DFT results

1. PaICl (space group C2/m): r2SCAN+rVV10 number of electrons in occupied 3p states per Cl atom 5.2, centre of gravity of the occupied Cl 3p states with respect to the top of the valence band -5.44 eV
2. Ra5GeBr5 (space group C2/m): r2SCAN+rVV10 number of electrons in occupied 4s states per Ge atom 1.8, normalized first moment of the occupied Ge 4s projected density of states about EF -7.56 eV, number of electrons in occupied 4p states per Ge atom 4.4, normalized first moment of the occupied Ge 4p projected density of states about EF -1.40 eV, number of electrons in occupied 4p states per Br atom 5.8, normalized first moment of the occupied Br 4p projected density of states about EF -5.88 eV
3. ε-Lu2S3: DFT (r2SCAN) number of electrons in occupied 5d states per Lu atom 1.8, number of electrons in occupied 4f states per Lu atom 14, centre of gravity of the occupied Lu 4f states with respect to the top of the valence band -3.79 eV, number of electrons in occupied 3p states per S atom 4.8, centre of gravity of the occupied S 3p states with respect to the top of the valence band -1.87 eV
4. Rh4CaAs12 (space group Im-3): DFT (r2SCAN) number of electrons in occupied 4d states per Rh atom 8.2, normalized first moment of the occupied Rh 4d projected density of states about EF -3.91 eV, number of electrons in occupied 4s states per As atom 1.7, normalized first moment of the occupied As 4s projected density of states about EF -11.88 eV, number of electrons in occupied 4p states per As atom 3.4, normalized first moment of the occupied As 4p projected density of states about EF -4.41 eV
5. C10H10N6 (space group P-1): r2SCAN+rVV10 number of electrons in occupied 2p states per C atom 2.8, centre of gravity of the occupied C 2p states with respect to the top of the valence band -4.49 eV, number of electrons in occupied 1s states per H atom 0.7, centre of gravity of the occupied H 1s states with respect to the top of the valence band -6.05 eV, number of electrons in occupied 2p states per N atom 3.2, centre of gravity of the occupied N 2p states with respect to the top of the valence band -4.16 eV
6. InPtRh2 (space group I4/mmm): DFT (r2SCAN) number of electrons in occupied 4d states per Rh atom 8.3, normalized first moment of the occupied Rh 4d projected density of states about EF -2.36 eV, number of electrons in occupied 5d states per Pt atom 8.9, normalized first moment of the occupied Pt 5d projected density of states about EF -3.51 eV, number of electrons in occupied 5s states per In atom 1.1, normalized first moment of the occupied In 5s projected density of states about EF -6.62 eV
7. PdSb2F12 (space group P-1): r2SCAN+rVV10 number of electrons in occupied 2p states per F atom 5.6, centre of gravity of the occupied F 2p states with respect to the top of the valence band -4.27 eV
8. AlLuSi (space group Cmcm): DFT (r2SCAN) number of electrons in occupied 3p states per Si atom 3.0, normalized first moment of the occupied Si 3p projected density of states about EF -3.28 eV